{"compound": "(10-10)-oriented Ir2Ti3Ge3 surface", "space_group": "P-62m, #189", "system": "6.1 Å film", "method": "DFT (LDA)", "remark": "doubtful: it includes the strain energy of another functional's geometry", "E_surf [J/m^2]": 2.32}
{"compound": "Nb3Ge2", "space_group": "P4/mbm", "system": "(100) surface, 3.4 Å film", "method": "optB88-vdW", "remark": "doubtful: it includes the strain energy of another functional's geometry", "E_surf [J/m^2]": 2.19}
{"compound": "(010)-oriented AlLa2Si surface", "space_group": "Amm2, #38", "system": "9.0 Å film", "method": "DFT (PBEsol)", "E_surf [J/m^2]": 1.19}
{"compound": "Mg2AuGaSe4", "space_group": "I-42m", "system": "(100) surface, 8.9 Å film", "method": "DFT (r2SCAN)", "E_surf [J/m^2]": 0.62}
{"compound": "(100)-oriented Ni2CoMoSi5 surface", "space_group": "I-4m2, #119", "system": "7.5 Å film", "method": "hybrid DFT (HSE06)", "remark": "doubtful: it includes the strain energy of another functional's geometry", "E_surf [J/m^2]": 1.84}
{"compound": "LiBC", "space_group": "P63/mmc", "system": "(11-20) surface, 5.5 Å film", "method": "vdW-DF-cx", "remark": "doubtful: it includes the strain energy of another functional's geometry", "E_surf [J/m^2]": 2.99}
{"compound": "(11-20)-oriented BiSnCuCo surface", "space_group": "P3m1, #156", "system": "4.1 Å film", "method": "DFT (LDA)", "remark": "doubtful: it includes the strain energy of another functional's geometry", "E_surf [J/m^2]": 1.18}
{"compound": "(001)-oriented Al2Ir surface", "space_group": "Cmcm, #63", "system": "23.1 Å film", "method": "DFT (r2SCAN)", "E_surf [J/m^2]": 1.83}